DFT results

## In2GaAlN4 (Cm)
SCAN results
calculated band gap Eg: 0.86 eV

## WMoSe2Te2 (P-6m2)
HSE06 hybrid DFT results
calculated band gap Eg: 1.08 eV

## LaPt3Ga2 (P6/mmm), +3% biaxial strain in the (0001) plane, other dimensions held
WC results
calculated band gap Eg: 0.00 eV

## Li4ClI3 (Cm), at 0.5 GPa
DFT (PBE) results
calculated band gap Eg: 4.32 eV